DFT results

InGaZnO4 with an amorphous structure, O atom (bonded to 2 Ga and 1 Zn; 3.48 Å from the defect) at interstitial H (charge -1; as a hydroxyl; nearest metals Zn at 2.4 Å, Ga at 2.7 Å, In at 2.8 Å, In at 2.9 Å and Zn at 3.3 Å) by HSE06 on r2SCAN geometries (remark: such values missed their lab check; a learned potential made the glass; metals trap two of the electrons, and in HSE06 such forms are almost never as stable as charge +1; includes a lasting rearrangement of the glass) → C_Q(¹⁷O) 4.42 MHz
amorphous In-Zn-O with In:Zn = 1:5, O atom (of a hydroxyl; neighbours Zn at 1.97 Å (which has 5 O), Zn at 2.03 Å (5 O), Zn at 2.10 Å (5 O); H at 0.969 Å; 0.97 Å from the defect) at interstitial H (charge +1; as a hydroxyl; nearest metals Zn at 2.4 Å, Zn at 2.5 Å, Zn at 2.6 Å, Zn at 2.6 Å and Zn at 2.7 Å) by LAK on r2SCAN geometries (remark: such values missed their lab check; a learned potential made the glass; includes a lasting rearrangement of the glass) → C_Q(¹⁷O) -6.97 MHz, electric-field-gradient (EFG) asymmetry η 0.10